First-principles data

rev-vdW-DF2 run on atomic Si adsorbed on Rh(111) precovered with 10.2 Si per nm², 1.57 nm² cell (remark: the surface itself rearranges; an adsorbed state may be short-lived) finished: nearest surface Rh distance from adsorbate Si = 2.42 Å, shortest bond from adsorbate Si to surface Si = 2.57 Å